AM05 predicts that C15 ZrFe<sub>2</sub> has a density of states N(E) averaged over approximately E<sub>F</sub> ± 0.2 eV of 0.859 states/eV per atom, an electron spin polarization in an energy window around E<sub>F</sub> of -15.64 % and a largest atomic spin magnetic moment of 1.702 Bohr magnetons. In experiments on it, the ordered moment is 1.56 μB (MgCu2 type, for Fe).
GGA-PBEsol gives hexagonal close-packed Mn (at 10 GPa, starting from hcp) a density of states N(E) averaged over approximately E<sub>F</sub> ± 0.2 eV of 1.269 states/eV per atom and an enthalpy with the P63/mmc phase taken as zero of -15.01 meV atom⁻¹.
LAK predicts that Ni2Al (space group I4/mmm) has a density of states N(E) averaged over approximately E<sub>F</sub> ± 0.2 eV of 0.655 states/eV per atom and a Fermi velocity averaged over the Fermi surface of 3.852 10⁵ m/s.
r²SCAN gives Ba<sub>2</sub>IrCuIn<sub>4</sub> (space group Amm2, #38) a density of states N(E) averaged over approximately E<sub>F</sub> ± 0.2 eV of 0.500 states/eV per atom.
HSE gives Pt3Mn4 (space group R3) (remark: not the ground state) a density of states N(E) averaged over approximately E<sub>F</sub> ± 0.2 eV of 0.397 states/eV per atom, an electron spin polarization in an energy window around E<sub>F</sub> of -29.09 % and a largest atomic spin magnetic moment of 4.405 Bohr magnetons.
GGA-PBEsol predicts that Mn<sub>3</sub>CoGa<sub>4</sub> (space group P4/mmm, #123) ((110) plane strained biaxially by +2%) has a density of states N(E) averaged over approximately E<sub>F</sub> ± 0.2 eV of 0.448 states/eV per atom, an electron spin polarization in an energy window around E<sub>F</sub> of -19.17 %, a largest atomic spin magnetic moment of 2.421 Bohr magnetons and an avg. in-plane stress (+ = tension) of 4.157 GPa.
HSE03 predicts that MnFe<sub>3</sub>Co<sub>2</sub>Pt<sub>4</sub> (space group Pmm2, #25) (lattice fixed to that of MnFe<sub>3</sub>Co<sub>2</sub>Ni<sub>4</sub>) has a density of states N(E) averaged over approximately E<sub>F</sub> ± 0.2 eV of 0.375 states/eV per atom, an electron spin polarization in an energy window around E<sub>F</sub> of -39.78 % and a largest atomic spin magnetic moment of 3.590 Bohr magnetons.
vdW-DF3-opt2 predicts that LaGa (space group Pm-3m, #221) has a density of states N(E) averaged over approximately E<sub>F</sub> ± 0.2 eV of 0.648 states/eV per atom and a Fermi velocity averaged over the Fermi surface of 3.507 10⁵ m/s.
r2SCAN+rVV10 predicts that Sn<sub>2</sub>MnTe<sub>4</sub> (space group R-3m, #166) (lattice fixed to that of Ge<sub>2</sub>MnTe<sub>4</sub>) has a density of states N(E) averaged over approximately E<sub>F</sub> ± 0.2 eV of 0.374 states/eV per atom, an electron spin polarization in an energy window around E<sub>F</sub> of 31.71 % and a largest atomic spin magnetic moment of 4.019 Bohr magnetons.
r2SCAN+rVV10 predicts that PdGeSe<sub>4</sub> (space group P2/m, #10) ((100) plane strained biaxially by +1%) has a density of states N(E) averaged over approximately E<sub>F</sub> ± 0.2 eV of 0.155 states/eV per atom.
r²SCAN predicts that Ti<sub>2</sub>Fe<sub>2</sub>RhPdAl<sub>2</sub> (space group P-4m2, #115) (remark: doubtful) has a density of states N(E) averaged over approximately E<sub>F</sub> ± 0.2 eV of 0.311 states/eV per atom and an electron spin polarization in an energy window around E<sub>F</sub> of 92.03 %.
WC gives Sc<sub>2</sub>OS<sub>2</sub> (space group P4/nmm, #129) a density of states N(E) averaged over approximately E<sub>F</sub> ± 0.2 eV of 0.182 states/eV per atom.
AM05 gives Ta<sub>4</sub>Mn (space group I4/m, #87) a density of states N(E) averaged over approximately E<sub>F</sub> ± 0.2 eV of 0.836 states/eV per atom.
BEEF-vdW predicts that URuSb2 (space group P4/nmm) has a density of states N(E) averaged over approximately E<sub>F</sub> ± 0.2 eV of 1.273 states/eV per atom, an electron spin polarization in an energy window around E<sub>F</sub> of 55.15 % and a largest atomic spin magnetic moment of 2.086 Bohr magnetons.
LDA (VWN) predicts that CrMoIr<sub>2</sub> (space group P2/m, #10) (lattice fixed to that of CrFeIr<sub>2</sub>) has a density of states N(E) averaged over approximately E<sub>F</sub> ± 0.2 eV of 0.698 states/eV per atom.
GGA-PBEsol gives Fe<sub>2</sub>Si (space group P-3m1, #164) (+1% biaxial (0001) strain at constant perpendicular cell length) a density of states N(E) averaged over approximately E<sub>F</sub> ± 0.2 eV of 0.601 states/eV per atom, an electron spin polarization in an energy window around E<sub>F</sub> of 48.76 %, a largest atomic spin magnetic moment of 2.541 Bohr magnetons, a magneto-crystalline anisotropy energy per atom (positive values indicate an easy axis) of -0.045 meV atom⁻¹, a K<sub>MCA</sub> (> 0 for an easy axis) of -0.677 MJ/m³ and an orbital contribution to the magnetic moment of the most magnetic element of 0.014 Bohr magnetons.
GGA-PBEsol predicts that Mg<sub>2</sub>Pt<sub>4</sub>B (space group Cmmm, #65) (at 6 GPa) has a density of states N(E) averaged over approximately E<sub>F</sub> ± 0.2 eV of 0.292 states/eV per atom.
r²SCAN gives SrNi<sub>2</sub>Ga<sub>2</sub> (space group I4/mmm, #139) a density of states N(E) averaged over approximately E<sub>F</sub> ± 0.2 eV of 0.705 states/eV per atom.
GGA-PBEsol predicts that VB4 (space group Immm) (on the lattice of NbB4) has a density of states N(E) averaged over approximately E<sub>F</sub> ± 0.2 eV of 0.367 states/eV per atom.
vdW-DF-cx predicts that Ru<sub>2</sub>AgCu<sub>5</sub> (space group P3m1, #156) ([0001] axis strained by +3%, remaining dimensions unchanged) has a density of states N(E) averaged over approximately E<sub>F</sub> ± 0.2 eV of 0.813 states/eV per atom.
DFT-LDA predicts that Li3Sn (space group Fm-3m) has a density of states N(E) averaged over approximately E<sub>F</sub> ± 0.2 eV of 0.310 states/eV per atom and a Fermi velocity averaged over the Fermi surface of 8.384 10⁵ m/s.
SCAN+rVV10 predicts that CaAgAs (space group P-6m2, #187) has a density of states N(E) averaged over approximately E<sub>F</sub> ± 0.2 eV of 0.203 states/eV per atom and a Fermi velocity averaged over the Fermi surface of 4.288 10⁵ m/s.
optB88-vdW gives HfTe<sub>2</sub> (space group P-3m1, #164) a density of states N(E) averaged over approximately E<sub>F</sub> ± 0.2 eV of 0.183 states/eV per atom and a Fermi velocity averaged over the Fermi surface of 3.530 10⁵ m/s.
v2-sregTM predicts that ZrSnSSe<sub>3</sub> (space group Cm, #8) ((100) plane strained biaxially by +0.8%) has a density of states N(E) averaged over approximately E<sub>F</sub> ± 0.2 eV of 0.177 states/eV per atom.
GGA-PBEsol gives In2GaS (space group Cmcm) (-1% biaxial strain in the (010) plane) a density of states N(E) averaged over approximately E<sub>F</sub> ± 0.2 eV of 0.372 states/eV per atom and an avg. in-plane stress (+ = tension) of -0.977 GPa.
GGA-PBEsol predicts that HfTiCoIn (space group P4mm) (-1% uniaxial strain along [110]) has a density of states N(E) averaged over approximately E<sub>F</sub> ± 0.2 eV of 1.166 states/eV per atom, a Fermi velocity averaged over the Fermi surface of 2.028 10⁵ m/s, an electron spin polarization in an energy window around E<sub>F</sub> of 3.95 %, a largest atomic spin magnetic moment of 0.656 Bohr magnetons, an energy relative to the unstrained structure of 0.598 meV atom⁻¹ and a σ<sub>uniaxial</sub> (tensile > 0) of -0.498 GPa.
PBEsol+D3 predicts that AgBr<sub>4</sub> (space group C2/m, #12) (remark: doubtful) has a density of states N(E) averaged over approximately E<sub>F</sub> ± 0.2 eV of 0.527 states/eV per atom.
DFT-LDA predicts that Co<sub>2</sub>Ir<sub>4</sub>GaAl (space group P4/mmm, #123) has a density of states N(E) averaged over approximately E<sub>F</sub> ± 0.2 eV of 1.260 states/eV per atom, an electron spin polarization in an energy window around E<sub>F</sub> of -55.92 %, a Voigt–Reuss–Hill shear modulus of 78.63 GPa, a VRH-averaged elastic modulus E of 215.6 GPa, a c<sub>11</sub> of 431.4 GPa and a c<sub>12</sub> of 147.4 GPa.
WC predicts that LaRu<sub>2</sub>GeSi (space group I4mm, #107) has a density of states N(E) averaged over approximately E<sub>F</sub> ± 0.2 eV of 0.441 states/eV per atom.
OFR2 predicts that Nb2PbC (space group P63/mmc) has a density of states N(E) averaged over approximately E<sub>F</sub> ± 0.2 eV of 0.430 states/eV per atom.
r2SCAN+rVV10 gives Pt2Mo-type VNi2 (space group Immm) (+3% shear strain between [010] and [100]) a density of states N(E) averaged over approximately E<sub>F</sub> ± 0.2 eV of 0.807 states/eV per atom, a Fermi velocity averaged over the Fermi surface of 3.664 10⁵ m/s, an energy relative to the unstrained structure of 4.610 meV atom⁻¹ and a shear stress of 4.462 GPa.
HSE predicts that ZnPbH<sub>6</sub> (space group R-3m, #166) has a density of states N(E) averaged over approximately E<sub>F</sub> ± 0.2 eV of 0.148 states/eV per atom.